Simulation summary

When monoclinic SrInClBr$_{2}$ (P2$_{1}$/m) (-2.4% biaxial strain in the (001) plane) is calculated with DFT (LDA), the computed band gap is 2.70 eV.
When rhombohedral Nb$_{2}$Cr$_{3}$Mo (R$\bar{3}$m) (-1% biaxial strain in the (0001) plane) is calculated with DFT (r2SCAN), the volume is 14.5 Å³ per atom.
We ran PET-MAD-S 1.6 (machine-learned potential) on monoclinic In$_{2}$Al$_{4}$AsPSb$_{4}$ (Cm) and found that its longitudinal speed of sound in a polycrystal is 4.446 km/s, its transverse speed of sound in a polycrystal is 2.431 km/s and its elastic Debye temperature is 264.3 K.
We ran r²SCAN+SOC on rhombohedral PdPtF$_{6}$ (R$\bar{3}$) (-1% uniaxial strain along [0001]) and found that its density of states within about 0.2 eV of the Fermi level is 1.102 states/eV per atom.
We ran DFT-PBEsol on Li6BiSb (P4/mmm) and found that its volume is 17.7 Å³ per atom.
When orthorhombic KLiO (Cmce) (+1.5% shear strain between [100] and [010]) is calculated with G0W0+BSE, the refractive index at 589 nm with excitons is 1.833.
When orthorhombic Sn$_{4}$PbS$_{2}$Se$_{3}$ (Imm2) is calculated with DFT (LDA) (remark: doubtful: it includes the strain energy of another functional's geometry), the energy of mixing from Pb5S2Se3 and Sn5S2Se3 in the Immm structure is 9.984 meV/atom.
When orthorhombic ordered Hg$_{0.8}$Zn$_{0.2}$S$_{0.8}$Te$_{0.2}$ (Imm2) is calculated with PET-MAD-S 1.6 (machine-learned potential), the volume is 26.3 Å³ per atom.
When monoclinic diyttrium triselenide (C2/m) (+3% biaxial strain in the (001) plane) is calculated with hybrid DFT (HSE06), the lattice constant a is 7.308 Å, the lattice constant b is 12.64 Å, the lattice constant c is 6.932 Å, the density is 4.593 g/cm³, the mean distance to the nearest neighbour is 2.852 Å and the shortest distance from Y to its first shell of neighbours is 2.847 Å. As measured, unstrained Y2Se3 (Fddd) has a density of 5.13 g/cm³.
We ran DFT (r2SCAN) on Hf2CN4 (P-3m1) (-1% uniaxial strain along [0001]) and found that its computed band gap is 2.84 eV.
When trigonal SrSnV$_{2}$O$_{8}$ (P$\bar{3}$m1) is calculated with PET-OMat-S (machine-learned potential), the shear modulus (Hill average) is 10.67 GPa, the Young's modulus (Hill average) is 30.43 GPa, the Poisson's ratio (Hill average) is 0.426, the longitudinal speed of sound in a polycrystal is 4.715 km/s, the transverse speed of sound in a polycrystal is 1.689 km/s and the elastic Debye temperature is 226.0 K.
We ran SevenNet-l3i5 (machine-learned potential) on rhombohedral ordered HgS$_{0.2}$Se$_{0.2}$Te$_{0.6}$ (R3m) (+1% uniaxial strain along [0001]) and found that its energy relative to the unstrained cell is 0.510 meV/atom and its uniaxial stress, positive in tension is 0.486 GPa.
We ran rVV10 on CuSe2O5 (C2/c) (remark: not the ground state; doubtful: the cells may be in different spin or electronic states, so their differences needn't come from the stated change) and found that its highest zone-centre vibration of the computed cell is 777.0 cm⁻¹.
We ran DFT (r2SCAN) on cubic La$_{3}$YP$_{4}$ (Pm$\bar{3}$m) and found that its bulk modulus is 78 GPa.
We ran hybrid DFT (HSE06) on monoclinic V$_{3}$IrPt$_{2}$ (C2/m) and found that its computed band gap is 0.00 eV.
When trigonal NbVRuC (P$\bar{3}$m1) is calculated with DFT (r2SCAN), the resistivity from phonons at 300 K (in the basal plane) is 49.84 μΩ cm, the resistivity from phonons at 300 K (along c) is 97.68 μΩ cm, the electron-phonon coupling constant λ is 1.095 and the electrons' mean free path at 300 K is 1.732 nm.